Calculated properties

| Compound | Space group | System | Theory | Remark | Result |
|---|---|---|---|---|---|
| MgTaCu4 | No. 216 | (001) plane strained biaxially by -0.75% | DFT (PBEsol) | - | volume 13.4 Å³/atom |
| Ga2Al4As3Bi3 | No. 156 | - | r2SCAN meta-GGA | - | formation energy -0.19 eV/atom |
| VCr2GaB4 | No. 47 | - | r2SCAN meta-GGA | - | calculated band gap 0.00 eV |
| Mg3ZnPb2S4Se2 | No. 1 | (001) plane strained biaxially by +0.75% | r2SCAN meta-GGA | - | mean electron effective mass 0.58 m_e |
| Hf2CSe MAX phase | - | +2.4% biaxial strain parallel to (0001), zero out-of-plane strain | PET-MAD-S 1.6 (machine-learned potential) | - | energy relative to the unstrained cell 19.75 meV/atom; mean in-plane stress, positive in tension 7.976 GPa |
| TaCo4Au | No. 216 | - | vdW-DF-C09 | doubtful: it includes the strain energy of another functional's geometry | formation energy -0.14 eV/atom |
| Y2Sb | No. 129 | - | r2SCAN meta-GGA | - | elastic constant C33 154.5 GPa; elastic constant C44 36.91 GPa; Poisson's ratio (Hill average) 0.244; longitudinal speed of sound in a polycrystal 4.510 km/s; transverse speed of sound in a polycrystal 2.625 km/s; elastic Debye temperature 284.5 K |
| Zr2AuGa3 | No. 166 | (11-20) plane strained biaxially by +2.4% | DFT (PBEsol) | - | density of states within about 0.2 eV of the Fermi level 0.538 states/eV per atom; energy relative to the unstrained cell 15.20 meV/atom; mean in-plane stress, positive in tension 5.809 GPa |